According to r2SCAN with HSE06 band edges, an In_Al center in ordered AlSb0.125As0.875 (F-43m) (an ordered alloy, on the 16e site with 4 As neighbours at a mean 2.48 Å, with the pure elements as reservoirs) (remark: not checked against measurements) has a formation energy with Fermi level in mid gap of 0.44 eV and a most stable charge with Fermi level in mid gap of 0.00 e.